Calculations on wz-AlN with a cation-site La concentration of 33.3% (film orientation (0001), -2% biaxial strain, Al32La16N48 simulation cell, one quasi-random structure) with r2SCAN+rVV10 (remark: not checked against measurements) yield a longitudinal wave velocity along the c axis at constant electric displacement of 7.05 km s⁻¹.
With r2SCAN, we obtain for an O atom (bonded to 3 Ga; 3.02 Å from the defect) at interstitial H (charge -1; as a hydroxyl; nearest metals In at 2.5 Å, In at 2.7 Å, Ga at 2.9 Å, In at 3.0 Å and Ga at 3.0 Å) in InGaZnO4 (amorphous, low density, 5.53 g/cm³) (remark: not checked against measurements; a learned potential made the glass; it may ionize in a larger cell; metals trap two of the electrons, and in HSE06 such forms are almost never as stable as charge +1; without the cell's charged background, about 0.2 eV higher per unit of positive charge; with the core hole its sign may differ) an O 1s binding energy shift in the initial-state approximation, relative to the O mean in the pristine film of 0.35 eV and an initial-state O 1s core-level shift (CLS) from the same atom's binding energy in the pristine structure of 0.18 eV.
Calculations on gaseous Ga(EtCp)Me (name: (ethylcyclopentadienyl)(methyl)gallium) with r2SCAN-D4//ωB97X-D3(BJ) (remark: not checked against measurements) yield an IE_v of 6.75 eV, an adiabatic ionization energy of 5.31 eV, a vertical first electron affinity of 0.68 eV, an adiabatic electron affinity EA_ad (anion undergoes rearrangement) of 1.52 eV and a vertical detachment energy of the rearranged anion of 2.19 eV.
Calculations on a free-standing (100) film of 6 cation layers cut from non-polar orthorhombic (Pbcn) Hf0.5Zr0.5O2 (indexed on a 4.9 × 5.7 × 5.2 Å cell, Hf and Zr in alternate planes, with 1 H2O taken up on each face per 30 Å² cell) with PBEsol on r2SCAN+rVV10 geometries (remark: not checked against measurements; sensitive to the arrangement of H) yield an absolute value of the vacuum-level discontinuity across the film of 0.02 eV.
Calculations on AlCl3 on β-Si3N4(0001) with surface coverages of 6.0 OH/nm² and 6.0 NH/nm² (not dissociated, surface concentration 0.67E14 cm-2) with CCSD(T)-corrected RPA+rSE//r2SCAN+rVV10 (remark: not checked against measurements; counts from the monomer, though the vapour can be largely dimers; the surface is metastable, as it has a lower form; a bond of the surface opens) yield an adsorption energy E_ads (negative = exothermic) of -2.06 eV.
Calculations on the band of the antisymmetric deformation of CH3 bonded to Si (4 modes per cell) at the reacting site after the step O-H* + SiMe2(NMe2)2 → O-SiMe2(NMe2)* + HNMe2 on α-cristobalite SiO2(101) with 4.9 single silanols per nm² (1.6 nm² cell) with rev-vdW-DF2 (remark: such values missed their lab check in r2SCAN+rVV10; the product may have lower forms) yield a harmonic band position averaged over modes with intensities as weights of 1406 cm^-1.
Calculations on one He atom on free-standing graphene with a six-atom hole (one ring) with RPBE-D3(0) on r2SCAN+rVV10 geometries (remark: r2SCAN+rVV10 missed its lab check on the few such cases measured; partly strain, at r2SCAN+rVV10's lattice constant) yield a permeation transition-state energy relative to the gas phase of 0.115 eV and an activation energy for permeation from the physisorbed state of 0.143 eV.
Calculations on the reaction Ni(C2H4)(CO)3(g) → Ni(C2H4)(CO)2(g) + CO(g) with PBE0-D3(BJ)//ωB97X-D3(BJ) (remark: not checked against measurements) yield a bond dissociation energy (BDE) at 0 K of 0.69 eV.
With PBEsol, we obtain for amorphous Rh20Al80 (melt-quenched) (remark: a learned potential made the glass) a D(EF) of 0.30 states/(eV atom).
With HSE06 on r2SCAN+rVV10 geometries, we obtain for a 5-layer stack of BN in Ab Bc Cb Ba Ac stacking (sites lettered from the bottom, anions in capitals) (remark: not checked against measurements) a mean on-site electrostatic potential of layer 2 with respect to that of layer 1 (layers labeled from the bottom) of 132.3 mV, a mean on-site electrostatic potential of layer 3 with respect to that of layer 2 (layers labeled from the bottom) of 5.3 mV, a mean on-site electrostatic potential of layer 4 with respect to that of layer 3 (layers labeled from the bottom) of 114.7 mV and a mean on-site electrostatic potential of layer 5 with respect to that of layer 4 (layers labeled from the bottom) of 91.3 mV.
Calculations on an isolated [111] nanowire with a diameter of 0.81 nm, made of ruthenium aluminide in Pm-3m (Al10Ru10 per period, 20 atoms in total) with r2SCAN yield a proportion of bulk bonds up to 3.1 Å long missing from the unrelaxed as-cut structure of 31 % and an undercoordinated atom fraction (as cut, before relaxation) of 80 %.
Calculations on a Ga atom (bonded to 4 O; 2.63 Å from the defect) at an O vacancy holding one H (charge -1; as H on metal; the missing O was bonded to 1 In and 3 Ga; nearest metals Ga at 1.8 Å, Ga at 2.2 Å, In at 2.2 Å, Ga at 2.4 Å and Ga at 3.0 Å) in non-crystalline In–Ga–Zn oxide with [In]:[Ga]:[Zn] = 1:3:2 with r2SCAN (remark: such values missed their lab check; a learned potential made the glass; metals trap two of the electrons, and in HSE06 such forms are almost never as stable as charge +1; includes a lasting rearrangement of the glass) yield a ⁷¹Ga quadrupolar coupling constant C_Q of 14.5 MHz and an electric field gradient asymmetry parameter of 0.85.
With r2SCAN+rVV10, we obtain for an Y adatom on suspended graphene containing a divacancy (DV) (remark: this method missed its lab check) an E_ads at the most favorable site, referenced to the isolated atom, positive for binding of 5.79 eV, an energy at the top of the pass-through barrier, relative to the atom far from the sheet of -3.48 eV, an E_f at the lowest-energy site (μ_Y = bulk Y) of -1.46 eV, a transition-state energy of through-layer migration, bulk yttrium as reference of 0.86 eV, an energy relative to an adatom on the pristine sheet at its deepest site of -4.05 eV and an ETS for penetration vs. adatom on the pristine sheet of -1.73 eV.
With LDA on PBEsol geometries, we obtain for a random distribution of silicon vacancies in calcium disilicide in R-3m (6.1 defects per 100 lattice sites, i.e. 9% of the Si sublattice) an electronic density of states at the Fermi energy, N(EF) of 0.33 states/(eV atom).
With r2SCAN, we obtain for wurtzite GaN with Sc on 25% of the cation sites, with the dopants filling adjacent basal planes in turn (stress-free, Ga36Sc12N48 cell, uniform polarization reversal through the layered hexagonal structure) (remark: the same calculation in r2SCAN+rVV10 missed its lab check; real films switch at far lower fields) an intrinsic Ec from the steepest slope of the path (forward) of 38.2 MV/cm and an intrinsic coercive field from the maximum slope of the switching path, backward of 37.8 MV/cm.
With r2SCAN-D4/SMD//B3LYP-D4, we obtain for the aqueous cleavage of the Si-N bond of SiF3-NHSiH3 (a cluster model of silicon nitride) by HF (3 further explicit waters, etchant at 1 mol/L, associative path) (remark: this method missed its lab check) a free energy of the pre-reaction complex with respect to the isolated reactants at 25 °C of 26.2 kJ/mol, a Gibbs activation energy ΔG‡ of TS1 measured from the separate reactants (2 H transfers with formation of the Si-F bond, 25 °C) of 27.2 kJ/mol, a Gibbs free energy of the first intermediate (adduct) relative to the separated reactants at 25 °C of -8.3 kJ/mol, a G(TS2, 2 H transfers) − G(separated reactants) at 25 °C of -9.1 kJ/mol, a free energy of intermediate 2 (an adduct) with respect to the isolated reactants at 25 °C of -23.7 kJ/mol and a free-energy change at 25 °C on going from the isolated reactants to the third transition state (formation of the Si-O bond) of -12.6 kJ/mol.
Calculations on one impact of a neutral 6.8 eV Xe atom on bare Pt(111) slab (projectile launched 45° from the normal, aimed to miss one top-layer platinum atom by 0.88 Å and another by 1.29 Å, 0 K substrate, taken when the projectile feels the strongest force) with PBEsol on r2SCAN geometries (remark: not checked against measurements; one trajectory, not a mean) yield an E_pot relative to the resting slab plus the isolated projectile of 2.76 eV.
Calculations on the reaction Ru(C2H5)Cp(CO)2* → Ru(C2H5)Cp(CO)* + CO* on Ru(0001) precovered with 7.5 H per nm² (A = 1.59 nm²) with rev-vdW-DF2 yield a transition-state Ru–C bond length for the bond being broken of 2.48 Å, a magnitude of the imaginary vibrational wavenumber at the saddle point, slab kept rigid of 96 cm^-1, a transition-state net Bader charge of the adsorbate of -0.60 e and a zero-point energy correction to the forward activation energy of -0.03 eV.
Calculations on the reaction CCTBA → CO* + C11H10Co2O5* (dissociative adsorption) on clean (0001) surface of the α polymorph of Al2O3 (surface supercell of 1.37 nm²) with rev-vdW-DF2//r2SCAN+rVV10 (remark: r2SCAN+rVV10 missed its lab check on barriers; a lower path may exist) yield an ETS − E(separated reactants) of 0.51 eV and an activation energy for the back reaction of 0.34 eV.
Calculations on the etch step HBr(g) → Br (on 1 Ga) + H (on 1 O) (HBr splitting its H-Br bond, starting over Ga and O) on fluorinated β-Ga2O3(010), with 2.9 terminal F and 8.7 bridging F per nm² (in-plane cell area of 1.37 nm²) with transition-state theory on r2SCAN+rVV10 (remark: not checked against measurements; the surface is metastable, as it has a lower form) yield a log10 reaction rate (s⁻¹ per free site, from gas, 1 Torr, 600 °C) of 4.0, a log10 of the forward rate constant (s⁻¹) at 25 °C, starting from the adsorbed reactant of 5.3, a log10 of the forward rate constant (s⁻¹) at 250 °C, starting from the adsorbed reactant of 8.4 and a log10 of the forward rate constant (s⁻¹) at 600 °C, starting from the adsorbed reactant of 10.1.
With r2SCAN+rVV10, we obtain for one Rh atom on free-standing graphene with a Stone-Wales defect (at the site where it adsorbs) (remark: this method missed its lab check; the atom heals the defect) a distance from the sheet's mid-plane of 1.80 Å.
With r2SCAN+rVV10, we obtain for the reaction BH2* → BH* + H* (decomposition of an adsorbed fragment; the group's H moves to a surface Ge atom that is three or more bonds from its site, and its B atom bonds to a surface Ge atom that is bonded to its site) at the two atoms of one dimer (Ge-BH2 and Ge-H) on Ge monolayer on Si(001)-(2×1), bare except at the reaction site (surface supercell of 2.36 nm²) (remark: this method missed its lab check on barriers; the surface rearranged as it relaxed) a barrier height of 1.67 eV and an activation energy for the back reaction of 1.18 eV.
Calculations on the reaction [C6H5S]* + HfCl4 → Cl* + [C6H5S]HfCl3 at a full inhibitor layer of benzenethiol (bound by PhSH + OH* → C6H5S* + H2O; 4.2 per nm²), less one molecule per cell, on amorphous HfO2 with 6.7 OH per nm² (1.19 nm² cell) with ωB97M-V//r2SCAN+rVV10 (remark: not checked against measurements; one patch of a glass that a learned potential made) yield an overall reaction energy, separated reactants to separated products of 0.16 eV.
With r2SCAN-D4//ωB97X-D3(BJ), we obtain for the gas-phase dissociative ionization e⁻ + EtCp → C5H4 (SMILES [C]1C=CC=C1) + C2H5⁺ + 2 e⁻ (parent molecule: ethylcyclopentadienyl radical) (remark: not checked against measurements) a 0 K thermochemical threshold energy of 12.39 eV.